InSbSe3, titanium incorporated on the indium sublattice in a sheet, 1-in-4 replacement by LDA (remark: doubtful) → net spin moment of the cell 0.333 μB, largest spin moment on one atom 0.183 μB
K4NbO12Ta3 in Im-3m, neutral oxygen vacancy (next to 2 Ta), 40-site supercell by r2SCAN+D3(BJ) (remark: doubtful: the moment doesn't fit the electron count, so bands are partly filled on this k-mesh) → net spin moment of the cell 1.151 μB, largest spin moment on one atom 0.079 μB
GdTl9Te6 in I4/m, Hg substituting for Tl (9-fold site), 1 in 18 by r2SCAN (remark: doubtful) → net spin moment of the cell 13.97 μB, largest spin moment on one atom 7.063 μB
K2PRb in Fm-3m, sulfur incorporated on the phosphorus sublattice, 1-in-8 replacement by rMS-RPBEl (remark: doubtful: the moment doesn't fit the electron count, so bands are partly filled on this k-mesh) → net spin moment of the cell 0.748 μB, largest spin moment on one atom 0.024 μB
BaF6Mo in R-3, vanadium incorporated on the molybdenum sublattice, 1-in-4 replacement by HSEsol → net spin moment of the cell 7 μB, largest spin moment on one atom 1.724 μB
ilmenite NiO3Ti in R-3, bismuth incorporated on the titanium sublattice, 1-in-8 replacement by MS1 (remark: not the ground state) → net spin moment of the cell 15 μB, largest spin moment on one atom 1.665 μB
LiIO3 in P3, Cd substituting for Li, 1 in 6 by r2SCAN → net spin moment of the cell 0.901 μB, largest spin moment on one atom 0.055 μB
Cd2GeSe4 in I-4, arsenic incorporated on the selenium sublattice, 1-in-20 replacement by r2SCAN+D3(BJ) → net spin moment of the cell 1 μB, largest spin moment on one atom 0.406 μB
Ca2O4Sn in Pbam, cadmium incorporated on the tin sublattice, 1-in-4 replacement by PBEsol (remark: doubtful: the moment doesn't fit the electron count, so bands are partly filled on this k-mesh) → net spin moment of the cell 1.328 μB, largest spin moment on one atom 0.195 μB
Ni5Pd4 in I4/mmm, neutral nickel vacancy (next to 8 Ni and 4 Pd), 27-site supercell by PBEsol (remark: doubtful) → net spin moment of the cell 14.72 μB
Cl6Rb2Se in Fm-3m, neutral native rubidium interstitial, 36-site supercell by r2SCAN+rVV10 → net spin moment of the cell 1 μB, largest spin moment on one atom 0.414 μB
MnSe in P4/nmm, chlorine incorporated on the selenium sublattice, 1-in-16 replacement by HSE06 (remark: doubtful) → net spin moment of the cell 0.000 μB, largest spin moment on one atom 4.345 μB
La2O7Sn2 in Fd-3m, strontium incorporated on the lanthanum sublattice, 1-in-8 replacement by optB88-vdW (remark: doubtful: the moment doesn't fit the electron count, so bands are partly filled on this k-mesh) → net spin moment of the cell 0.735 μB, largest spin moment on one atom 0.085 μB
Cl6MnTlV in P312, neutral copper at an interstitial site, 27-site supercell by HISS → net spin moment of the cell 22 μB, largest spin moment on one atom 4.614 μB
Zr2Sn3S10 in P-3m1, In substituting for Sn (site 2 of 2), 1 in 9 by r2SCAN+D3(BJ) → net spin moment of the cell 1 μB, largest spin moment on one atom 0.134 μB
GeO4Sr2 in I4/mmm, neutral strontium vacancy, 35-site supercell by PBEsol → net spin moment of the cell 2 μB, largest spin moment on one atom 0.186 μB
low-temperature monoclinic BiO4P, germanium incorporated on the phosphorus sublattice, 1-in-4 replacement by PBEsol+D3(BJ) (remark: doubtful: the moment doesn't fit the electron count, so bands are partly filled on this k-mesh) → net spin moment of the cell 0.851 μB, largest spin moment on one atom 0.132 μB
BF5Zn in C2/c, bismuth incorporated on the zinc sublattice, 1-in-4 replacement by PBEsol → net spin moment of the cell 1 μB
Ba3CaSe4 in Cmmm, antimony incorporated on the selenium sublattice (next to 5 Ba and 1 Ca), 1-in-16 replacement by r2SCAN → net spin moment of the cell 1 μB
palmierite-type Ba3Nb2O8, sodium incorporated on the niobium sublattice, 1-in-4 replacement by r2SCAN → net spin moment of the cell 4 μB, largest spin moment on one atom 0.976 μB
Br2Cl2Pt in P-1, sulfur incorporated on the bromine sublattice, 1-in-14 replacement by rVV10 → net spin moment of the cell 1 μB, largest spin moment on one atom 0.490 μB
rhombohedral BiFeO3 in R3c, Mo substituting for Fe, 1 in 6 by r2SCAN → net spin moment of the cell 2 μB, largest spin moment on one atom 3.898 μB
4H-S2Sn in P63mc, boron incorporated on the tin sublattice, 1-in-8 replacement by r2SCAN+rVV10 → net spin moment of the cell 1 μB, largest spin moment on one atom 0.272 μB
CuInMg2Se4 in Cm, tin incorporated on the indium sublattice, 1-in-6 replacement by r2SCAN+D3(BJ) (remark: doubtful: the moment doesn't fit the electron count, so bands are partly filled on this k-mesh) → net spin moment of the cell 0.706 μB, largest spin moment on one atom 0.107 μB